near-interface Si dangling-bond defect backed by one Si and two O in SiO$_2$ on Si(111), 1.4 Å into the amorphous SiO2 from interface 1, total charge +1, reaction: Si-H + H on an anion → bare Si + H2 / HISS + transition-state theory with a kT/h prefactor (remark: one path at one site in one model; the reactants have a lower arrangement; the same calculation in HSE06 missed its lab check) / log10(k$_{forward}$ [s⁻¹]), ZPE included, at 125 °C 3.9 / log10(k$_{forward}$ [s⁻¹]), ZPE included, at 400 °C 7.8
the aqueous equilibrium [Co(C6H5O7)(H2O)3]⁻ ⇌ [Co(C6H5O7)(OH)(H2O)2]²⁻ + H⁺, ligand, in any protonation state: citrate / PBE0-D3(BJ)/SMD//B3LYP-D4 with no outer waters and a literature proton hydration energy (remark: the same calculation in ωB97M-V/SMD missed its lab check; the method's mean absolute error on like measurements is 4.1 log units) / −log K$_a$ at 25 °C 15.6